monoclinic O8SnTi3 (space group #3)
functional: harmonic phonons in HSE06 (as a correction to r²SCAN's)
HSE06-calculated single-axis √⟨u²⟩ of Ti at T = 298 K: 0.064 Å
mean vibration frequency ⟨ω⟩ of titanium atoms at the HSE06 level: 307 cm⁻¹